According to DFT (PBEsol), the neutral point defect Va_Al in AlNb₆Sb [Pm3̄] (32-atom cell) has a density of states within about 0.4 eV of the Fermi energy of 1.129 states/eV per atom.

According to DFT (PBE), the point defect Nb_Ti in SnTiSe₄ [P3̄m1] (under +1% of biaxial strain in the (0001) plane, 1 in 4) has a density of states within about 0.4 eV of the Fermi energy of 0.321 states/eV per atom.

At the DFT-LDA level, the point defect P_Te (site 1 of 8) in MoWTi₂Te₈ [P3m1] (1 in 24) shows a density of states within about 0.4 eV of the Fermi energy of 0.417 states/eV per atom.

At the r2SCAN meta-GGA level, TiVO4 [P-421m] shows a density of states within about 0.4 eV of the Fermi energy of 0.202 states/eV per atom, a degree of spin polarisation around E_F of 98.98 % and a highest spin moment of any atom of 1.002 μB.

At the r2SCAN meta-GGA level, Cu substituting for Mn in MgMn [Pm-3m] (1 in 16) shows a density of states within about 0.4 eV of the Fermi energy of 0.386 states/eV per atom, a degree of spin polarisation around E_F of 3.29 %, a net spin magnetic moment per cell of 4.319 μB and a highest spin moment of any atom of 4.115 μB.

According to DFT (PBE), the point defect Pt_Fe in FeAl₃Co₄ [Im3̄m] (1 in 4) has a density of states within about 0.4 eV of the Fermi energy of 0.544 states/eV per atom, a degree of spin polarisation around E_F of 17.08 %, a net spin magnetic moment per cell of 17.99 μB and a highest spin moment of any atom of 2.687 μB.

At the SCAN level, VTa₂CN₂ [P3m1] shows a density of states within about 0.4 eV of the Fermi energy of 0.438 states/eV per atom.

At the PBE+D3(BJ) level, the point defect In_Hf (site 1 of 2) in ReHf₃S₈ [P6̄m2] (1 in 9) shows a density of states within about 0.4 eV of the Fermi energy of 0.371 states/eV per atom.